Computed values

When substitutional Ga on the W site in amorphous W2N (averaged over sites) is calculated with r2SCAN (remark: a learned potential made the glass), the net Bader charge of Ga is -0.08 e, the V_B(Ga) is 13.7 Å³, the magnetic moment of Ga is 0.0 μB and the d_min(Ga–X), X = any neighbouring atom is 2.45 Å.

When a surface Ga atom (bonded to 3 O, and to C of the adsorbate; 1.8 Å below the adsorbate-free surface's top heavy atom) beside intact adsorbed CO on bare amorphous InGaZnO4 (coverage 0.86 per nm²) is calculated with r2SCAN on r2SCAN+rVV10 geometries (remark: one small patch, and a learned potential made the glass; a bond of the surface opens), the Q_Bader of Ga (ground state) is 1.59 e and the Bader charge on core-ionised Ga, counting the hole's positive charge is 1.88 e.